Computed values

DFT (LDA) predicts that WMo$_4$N$_5$ (#187) has a density of states within about 0.4 eV of the Fermi level of 0.558 states/eV per atom. r2SCAN+SOC predicts that a La$_{Au}^{0}$ center in LaAuGa$_2$ (#166) (32-atom cell) has a density of states within about 0.4 eV of the Fermi level of 0.431 states/eV per atom. r2SCAN+SOC gives an Au$_{Zn}$ center (site 2 of 5) in Ca$_2$Zn$_7$Ga (#115) (14.3% Au) a density of states within about 0.4 eV of the Fermi level of 0.391 states/eV per atom. hybrid DFT (HSE06) predicts that a Mg$_{Ag}^{0}$ center (site 5 of 5) in Ba$_2$MgAg$_7$ (#115) (30-atom cell) has a density of states within about 0.4 eV of the Fermi level of 0.380 states/eV per atom. HISS gives a v$_{Ge}^{0}$ center in TiVGe (#139) (30-atom cell) a density of states within about 0.4 eV of the Fermi level of 0.452 states/eV per atom. DFT (r2SCAN) predicts that a V$_{Y}^{0}$ center in LaYSbTe (#160) (28-atom cell) has a density of states within about 0.4 eV of the Fermi level of 0.347 states/eV per atom. DFT-PBEsol gives ZrTi$_2$Re$_8$Al (#156) a density of states within about 0.4 eV of the Fermi level of 0.795 states/eV per atom and an energy of mixing from Ti3Re8Al and Zr3Re8Al in the P3m1 structure of -3.363 meV/atom. r2SCAN+SOC gives Ta3Pd (Pm-3n) a density of states within about 0.4 eV of the Fermi level of 0.940 states/eV per atom. HSE12s+SOC gives a Nb$_{Au}$ center in fluorite-type purple plague (1 in 8) a density of states within about 0.4 eV of the Fermi level of 0.258 states/eV per atom. HSE06+D3(BJ) gives a Cl$_{Br}$ center in Ca$_3$Cu$_2$O$_4$Br$_2$ (#139) (10% Cl) a density of states within about 0.4 eV of the Fermi level of 0.108 states/eV per atom. hybrid DFT (HSE06) predicts that NpIrSn (#189) has a density of states within about 0.4 eV of the Fermi level of 0.370 states/eV per atom, a spin polarisation near the Fermi level of 56.98 % and a largest spin moment on one atom of 3.121 μB. HISS gives W$_5$Mo$_7$ (#12) (remark: doubtful) a density of states within about 0.4 eV of the Fermi level of 0.345 states/eV per atom. hybrid DFT (HSE06) predicts that a V$_{C}^{0}$ center (site 4 of 4) in HfTa$_5$C$_6$ (#123) (48-atom cell) has a density of states within about 0.4 eV of the Fermi level of 0.249 states/eV per atom. TM gives a Ti$_{Pt}^{0}$ center in Ti$_2$PtNiAl$_2$ (#187) (36-atom cell) a density of states within about 0.4 eV of the Fermi level of 0.788 states/eV per atom. r2SCAN+SOC gives VZn3Ga3 (R-3m) a density of states within about 0.4 eV of the Fermi level of 0.268 states/eV per atom. hybrid DFT (HSE06) predicts that a V$_{Ag}^{0}$ center (site 3 of 3) in Ag$_5$Al (#65) (36-atom cell) has a density of states within about 0.4 eV of the Fermi level of 0.260 states/eV per atom. r2SCAN+D3(BJ) gives niobium diselenide (NbSe$_2$) (#63) a density of states within about 0.4 eV of the Fermi level of 0.708 states/eV per atom. HISS predicts that a V$_{Ni}^{0}$ center (site 3 of 3) in Ca$_4$Ni$_3$Bi$_8$ (#115) (30-atom cell) has a density of states within about 0.4 eV of the Fermi level of 0.459 states/eV per atom. hybrid DFT (HSE06) predicts that a Zn$_{Fe}$ center in HfTaFe$_4$ (#216) (1 in 16) has a density of states within about 0.4 eV of the Fermi level of 0.482 states/eV per atom, a spin polarisation near the Fermi level of 19.20 % and a largest spin moment on one atom of 2.935 μB. SOGGA gives a neutral Y interstitial in YPtSi (Pnma) (24-atom cell) a density of states within about 0.4 eV of the Fermi level of 0.397 states/eV per atom. r2SCAN-L gives a neutral C vacancy (site 1 of 2) in TaNb2CN2 (P3m1) (48-atom cell) a density of states within about 0.4 eV of the Fermi level of 0.332 states/eV per atom. DFT (LDA) gives a V$_{As}^{0}$ center (site 2 of 2) in La$_5$YAs$_6$ (#12) (36-atom cell) a density of states within about 0.4 eV of the Fermi level of 0.265 states/eV per atom. DFT-PBEsol gives a Zr$_{Nb}$ center in TiNbV$_4$ (#216) (1 in 4) a density of states within about 0.4 eV of the Fermi level of 1.640 states/eV per atom. DFT-PBEsol predicts that a V$_{As}^{0}$ center in Ti$_2$NAs (#194) (32-atom cell) has a density of states within about 0.4 eV of the Fermi level of 0.472 states/eV per atom.